Within DFT-r2SCAN, TaW intermetallic [Cmmm] is found to have a density of states at the Fermi level of 0.727 states/eV per atom, a mean Fermi velocity of 6.518 10⁵ m/s, a shear modulus (Hill average) of 70.54 GPa, a Young's modulus (Hill average) of 193.8 GPa, a Poisson's ratio (Hill average) of 0.373 and a longitudinal speed of sound in a polycrystal of 4.399 km/s.

Within DFT-PBEsol, Pb2ZrTaO6 (lead zirconium tantalum oxide) [Fm-3m] is found to have a density of states at the Fermi level of 0.429 states/eV per atom.

Within DFT (LDA), CdGeSe2 [I4/mcm] (on the lattice of CdGeS2) is found to have a density of states at the Fermi level of 0.354 states/eV per atom.

Within DFT-PBE, VGeSi [I4mm] is found to have a density of states at the Fermi level of 0.430 states/eV per atom and a mean Fermi velocity of 4.913 10⁵ m/s.

ZrNbN2 (zirconium niobium nitride) [I4_1/amd] ((001)-plane biaxial strain: +1%) was studied in WC, where its density of states at the Fermi level equals 0.455 states/eV per atom.

Within DFT-r2SCAN, Ti3Mo3SiGe2 [P-62m] is found to have a density of states at the Fermi level of 0.779 states/eV per atom.

NbW intermetallic [I4_1/amd] was studied in DFT-PBE, where its density of states at the Fermi level equals 0.667 states/eV per atom.

Within DFT-PBE, a 2D slab of MgP2S6Zr (fixed MgP2TiS6 cell) is found to have a density of states at the Fermi level of 0.557 states/eV per atom.

Within PBEsol+SOC, TiMo intermetallic [Cmmm] is found to have a density of states at the Fermi level of 1.190 states/eV per atom and a mean Fermi velocity of 4.317 10⁵ m/s.

TiNbGe2 [Amm2] (+1.5% biaxial strain in the (100) plane) was studied in r2SCAN+SOC, where its density of states at the Fermi level equals 0.478 states/eV per atom and its mean Fermi velocity equals 5.542 10⁵ m/s.

Within rSCAN, BaSrTa2O6 (barium strontium tantalum oxide) [P4/mmm] (+1.6% strain applied along the [100] axis) (remark: doubtful: the k-mesh, or the interpolation on it, may be too coarse) is found to have a density of states at the Fermi level of 0.236 states/eV per atom.

Within DFT (LDA), Pb2TiVS6 (lead titanium vanadium sulfide) [Pmm2] ((001)-plane biaxial strain: +1.6%) is found to have a density of states at the Fermi level of 0.340 states/eV per atom, a spin polarisation near the Fermi level of 74.22 %, a largest spin moment on one atom of 0.698 μB, an energy relative to the unstrained cell of 1.935 meV/atom and a mean in-plane stress, positive in tension of 1.028 GPa.